We ran LDA on a bilayer of GaSe-type Ga2SSe (S-Ga-Ga-Se from the bottom) on ZrS2 midway between AbC AccA and AbC BaaB stacking (sites lettered from the bottom, anions in capitals, strained to a common lattice) (remark: not checked against measurements) and found that its energy relative to AbC AccA stacking is 21.88 meV per unit cell, its distance from the top atomic plane of the lower layer to the bottom atomic plane of the upper layer is 3.018 angstrom and its potential step ΔV (upper minus lower vacuum) is 279.7 mV.
When gaseous SiF3NH2 is calculated with ωB97X-D3(BJ), the permanent electric dipole moment (μ) is 2.86 D.